Computed values

LDA run on tetragonal VSb₂ (#140), (101) face, thickness t = 4.2 Å (remark: doubtful: it includes the strain energy of another functional's geometry) finished: γ_surf = 0.99 J/m2